First-principles data

r2SCAN+U gives CrSn2O5 (P-1) a fractional change in magnetic moment per fractional change in volume of 0.27 and a K of 152 GPa.

r2SCAN+rVV10 predicts that Np2RbCl6 (P-1) has a net spin moment of 0.00 Bohr magnetons per atom.

DFT (r2SCAN) predicts that PtIrLa2 (Amm2) has a reflectivity at 450 nm of 55 %, a reflectivity at 550 nm of 55 %, a reflectivity at 633 nm of 55 % and a reflectivity at 650 nm of 55 %.

DFT (r2SCAN) gives CuLiGeF6 (P-31c) a hole effective mass in the ab plane of 16 m0 and a c-axis hole mass m_h,c of 11 m0.